Formula	Space group	Case	Functional	Remark	Result
rhombohedral Cu-Sn compound Cu6Sn	R-3m	-	GFN1-xTB (tight binding)	-	volume 14.1 Å³/atom
HfSb	Fm-3m	-	PBEsol	-	density of states within about 0.2 eV of the Fermi level 0.582 states/eV per atom; mean Fermi velocity 6.919 10⁵ m/s; energy relative to the P63/mmc structure 123.4 meV/atom
orthorhombic Pd-Ni-Au-Sn compound Pd4NiAuSn2	Pmmm	lattice parameters set to Pd4NiCuSn2 values	LDA	-	density of states within about 0.2 eV of the Fermi level 0.405 states/eV per atom
monoclinic tin mercury selenide Sn5HgSe6	C2/m	-	MACE-MPA-0 (machine-learned potential)	-	shear modulus (Hill average) 13.93 GPa; Young's modulus (Hill average) 37.93 GPa; Poisson's ratio (Hill average) 0.361; longitudinal speed of sound in a polycrystal 3.141 km/s; transverse speed of sound in a polycrystal 1.464 km/s; elastic Debye temperature 163.6 K
cubic Xe	Im-3m	under an applied pressure of 1.5 GPa	G0W0+BSE	-	extinction coefficient at 193 nm 0.000
monoclinic tin mercury beryllium selenide SnHg2Be3Se6	C2	-	r²SCAN	-	formation energy -0.39 eV/atom
hexagonal silver aluminum oxide AgAlO2	P6_3/mmc	+2.25% shear, axes [0001] and [11-20]	HSE06	-	computed smallest direct gap 4.206 eV; energy relative to the unstrained cell 0.322 meV/atom; shear stress 0.377 GPa
MgGaAlSe2TeS	P1	P1 order with 67% unlike pairs	B1WC	doubtful: it includes the strain energy of another functional's geometry	energy relative to the P1 order with 100% unlike pairs 1.852 meV/atom
RuFe2ZnC	P4/mmm	+3.6% uniaxial strain along [001], other dimensions held	WC	-	net magnetic moment 0.79 μB/atom
monoclinic sodium cobalt nickel oxide Na2CoNiO4	C2/m	-	PBEsol	-	shortest distance from Co to its first shell of neighbours 1.914 Å; longest distance from Co to its first shell of neighbours 1.914 Å
tetragonal SnGe4S2Te3	I4mm	-	PET-OMAD-S (machine-learned potential)	without LO-TO splitting	highest zone-center phonon frequency 275 cm-1
AuSbO2	R-3m	on the lattice of InSbO2	AM05	-	density of states within about 0.2 eV of the Fermi level 1.081 states/eV per atom; mean Fermi velocity 3.006 10⁵ m/s